First-principles data

As measured, ZnCu2SiTe4 (I-42m) has a band gap of 1.47 eV (tetragonal). At the hybrid DFT (HSE06) level, stannite-type ZnCu2SiTe4 shows a theoretical band gap of 1.12 eV.
At the DFT-PBEsol level, ZnPb3SeTe3 [Pm, #6] (on the lattice of Hg3ZnSeTe3) (remark: without LO-TO splitting) shows a highest zone-center phonon of 213 cm⁻¹.
According to DFT-PBEsol, vacancy-ordered double perovskite SnCs2Br6 has a lowest optical phonon at the zone centre (negative if imaginary) of 30.24 cm⁻¹ and a birefringence (extraordinary less ordinary index) of 0.000.
At the DFT-PBEsol level, Zn4Hg2S3Se3 [P3m1, #156] (+2% uniaxial strain along [0001], other dimensions held) (remark: without LO-TO splitting) shows a highest zone-center phonon of 315 cm⁻¹.